First-principles data

AgSeF₆ (No. 225) / r2SCAN meta-GGA / ε2 at 0.5 eV excluding the intraband (Drude) term: 0.00 / ε2 at 0.75 eV excluding the intraband (Drude) term: 0.00 / ε2 at 1 eV excluding the intraband (Drude) term: 0.12 / ε2 at 1.25 eV excluding the intraband (Drude) term: 2.0 / ε2 at 1.5 eV excluding the intraband (Drude) term: 6.1 / ε2 at 2 eV excluding the intraband (Drude) term: 0.22
NpFe (No. 227) / r2SCAN meta-GGA / ε2 at 0.5 eV excluding the intraband (Drude) term: 69 / ε2 at 0.75 eV excluding the intraband (Drude) term: 61 / ε2 at 1 eV excluding the intraband (Drude) term: 44 / ε2 at 1.25 eV excluding the intraband (Drude) term: 51 / ε2 at 1.5 eV excluding the intraband (Drude) term: 53 / ε2 at 2 eV excluding the intraband (Drude) term: 55
Y4RhGa12 (Im-3m) / r2SCAN meta-GGA / ε2 at 0.5 eV excluding the intraband (Drude) term: 101 / ε2 at 0.75 eV excluding the intraband (Drude) term: 70 / ε2 at 1 eV excluding the intraband (Drude) term: 36 / ε2 at 1.25 eV excluding the intraband (Drude) term: 42 / ε2 at 1.5 eV excluding the intraband (Drude) term: 37 / ε2 at 2 eV excluding the intraband (Drude) term: 23
Zr₄NS (No. 109) / r2SCAN meta-GGA / ε2 at 3 eV excluding the intraband (Drude) term: 14 / ε2 at 5 eV excluding the intraband (Drude) term: 7.0
VCr (Pm-3m) / r2SCAN meta-GGA / ε2 at 0.5 eV excluding the intraband (Drude) term: 19 / ε2 at 0.75 eV excluding the intraband (Drude) term: 6.0 / ε2 at 1 eV excluding the intraband (Drude) term: 9.7 / ε2 at 1.25 eV excluding the intraband (Drude) term: 7.2 / ε2 at 1.5 eV excluding the intraband (Drude) term: 9.4 / ε2 at 2 eV excluding the intraband (Drude) term: 23
Ti₄Mn₃Ga (No. 123) / r2SCAN meta-GGA / ε2 at 0.5 eV excluding the intraband (Drude) term: 32 / ε2 at 0.75 eV excluding the intraband (Drude) term: 27 / ε2 at 1 eV excluding the intraband (Drude) term: 30 / ε2 at 1.25 eV excluding the intraband (Drude) term: 31 / ε2 at 1.5 eV excluding the intraband (Drude) term: 32 / ε2 at 2 eV excluding the intraband (Drude) term: 27
Y₆NiAl₂ (No. 189) / r2SCAN meta-GGA / ε2 at 3 eV excluding the intraband (Drude) term: 9.7 / ε2 at 5 eV excluding the intraband (Drude) term: 6.7
NaLiSn2S4 (Fmm2) / r2SCAN meta-GGA / ε2 at 3 eV excluding the intraband (Drude) term: 3.1 / ε2 at 5 eV excluding the intraband (Drude) term: 5.9
La₃RhGa₃Si₂ (No. 189) / r2SCAN meta-GGA / ε2 at 3 eV excluding the intraband (Drude) term: 21 / ε2 at 5 eV excluding the intraband (Drude) term: 7.2
PtAg₆ (No. 166) / r2SCAN meta-GGA / ε2 at 3 eV excluding the intraband (Drude) term: 5.2 / ε2 at 5 eV excluding the intraband (Drude) term: 3.5
Pt₂AuZn₂ (No. 127) / r2SCAN meta-GGA / ε2 at 0.5 eV excluding the intraband (Drude) term: 51 / ε2 at 0.75 eV excluding the intraband (Drude) term: 32 / ε2 at 1 eV excluding the intraband (Drude) term: 28 / ε2 at 1.25 eV excluding the intraband (Drude) term: 19 / ε2 at 1.5 eV excluding the intraband (Drude) term: 17 / ε2 at 2 eV excluding the intraband (Drude) term: 14
BaSrPtSi (R3m) / r²SCAN+rVV10 / ε2 at 3 eV excluding the intraband (Drude) term: 3.1 / ε2 at 5 eV excluding the intraband (Drude) term: 4.1
La₂Cu₂In (No. 65) / r2SCAN meta-GGA / ε2 at 3 eV excluding the intraband (Drude) term: 9.8 / ε2 at 5 eV excluding the intraband (Drude) term: 6.2
Sr₃Pd₄Ga₄ (No. 217) / r2SCAN meta-GGA / ε2 at 3 eV excluding the intraband (Drude) term: 7.1 / ε2 at 5 eV excluding the intraband (Drude) term: 5.9
GaAl₃ (No. 47) / r2SCAN meta-GGA / ε2 at 3 eV excluding the intraband (Drude) term: 6.1 / ε2 at 5 eV excluding the intraband (Drude) term: 1.2
Ir₂B₃ (No. 12) / r2SCAN meta-GGA / ε2 at 0.5 eV excluding the intraband (Drude) term: 39 / ε2 at 0.75 eV excluding the intraband (Drude) term: 22 / ε2 at 1 eV excluding the intraband (Drude) term: 17 / ε2 at 1.25 eV excluding the intraband (Drude) term: 16 / ε2 at 1.5 eV excluding the intraband (Drude) term: 18 / ε2 at 2 eV excluding the intraband (Drude) term: 16
Pd₆Zn₂B (No. 225) / r2SCAN meta-GGA / ε2 at 0.5 eV excluding the intraband (Drude) term: 22 / ε2 at 0.75 eV excluding the intraband (Drude) term: 20 / ε2 at 1 eV excluding the intraband (Drude) term: 25 / ε2 at 1.25 eV excluding the intraband (Drude) term: 58 / ε2 at 1.5 eV excluding the intraband (Drude) term: 40 / ε2 at 2 eV excluding the intraband (Drude) term: 25
ScTiAs₂ (No. 166) / r2SCAN meta-GGA / ε2 at 3 eV excluding the intraband (Drude) term: 14 / ε2 at 5 eV excluding the intraband (Drude) term: 8.7
TiPdZn (No. 164) / r2SCAN meta-GGA / ε2 at 0.5 eV excluding the intraband (Drude) term: 90 / ε2 at 0.75 eV excluding the intraband (Drude) term: 75 / ε2 at 1 eV excluding the intraband (Drude) term: 49 / ε2 at 1.25 eV excluding the intraband (Drude) term: 33 / ε2 at 1.5 eV excluding the intraband (Drude) term: 25 / ε2 at 2 eV excluding the intraband (Drude) term: 19
Sc6RuIr5 (Cmmm) / r2SCAN meta-GGA / ε2 at 0.5 eV excluding the intraband (Drude) term: 48 / ε2 at 0.75 eV excluding the intraband (Drude) term: 57 / ε2 at 1 eV excluding the intraband (Drude) term: 60 / ε2 at 1.25 eV excluding the intraband (Drude) term: 43 / ε2 at 1.5 eV excluding the intraband (Drude) term: 27 / ε2 at 2 eV excluding the intraband (Drude) term: 12
Ca₂AuZnN (No. 11) / r2SCAN meta-GGA / ε2 at 0.5 eV excluding the intraband (Drude) term: 21 / ε2 at 0.75 eV excluding the intraband (Drude) term: 16 / ε2 at 1 eV excluding the intraband (Drude) term: 10 / ε2 at 1.25 eV excluding the intraband (Drude) term: 12 / ε2 at 1.5 eV excluding the intraband (Drude) term: 9.0 / ε2 at 2 eV excluding the intraband (Drude) term: 5.8
Mo₂AlSi₃ (No. 99) / r2SCAN meta-GGA / ε2 at 3 eV excluding the intraband (Drude) term: 17 / ε2 at 5 eV excluding the intraband (Drude) term: 20
Mg₂RhZn (No. 6) / r2SCAN meta-GGA / ε2 at 0.5 eV excluding the intraband (Drude) term: 70 / ε2 at 0.75 eV excluding the intraband (Drude) term: 54 / ε2 at 1 eV excluding the intraband (Drude) term: 35 / ε2 at 1.25 eV excluding the intraband (Drude) term: 25 / ε2 at 1.5 eV excluding the intraband (Drude) term: 20 / ε2 at 2 eV excluding the intraband (Drude) term: 15
LaRh₄Ga₆ (No. 187) / r2SCAN meta-GGA / ε2 at 3 eV excluding the intraband (Drude) term: 11 / ε2 at 5 eV excluding the intraband (Drude) term: 7.9